When the (Si_Al–V_N) defect complex in wurtzite aluminum nitride (charge +1, spin 1/2, about Cs symmetry, nucleus: N with 4 Al at 1.88 to 1.90 Å, 4.88 Å from the atom with the most spin, mean of 2 alike) is calculated with PBEsol on HSE06 geometries, the isotropic hyperfine parameter A_iso of ¹⁴N is 12.8 MHz, the ¹⁴N anisotropic hyperfine constant b (A∥ = a + 2b) is 1.87 MHz, the e²Qq/h (¹⁴N) is 0.13 MHz and the spin-up minus spin-down electron count in the atom's Voronoi cell is 0.041 electrons.
We ran r²SCAN on r²SCAN+rVV10 geometries on a surface Hf atom (bonded to 6 O, and to N of the adsorbate; 1.9 Å below the adsorbate-free surface's top heavy atom) beside the adsorbed product of the step O-H* + Zr(NMe2)4 → O-Zr(NMe2)3* + HNMe2 on hydroxylated monoclinic HfO2(-111), with 2.3 terminal OH, 2.3 bridging OH and 2.3 H2O per nm² (coverage 0.76 per nm²) (remark: the product may have lower forms) and found that its Bader charge on Hf in the ground state is 2.63 e and its q_Bader(Hf) with the core hole (hole charge included) is 2.74 e.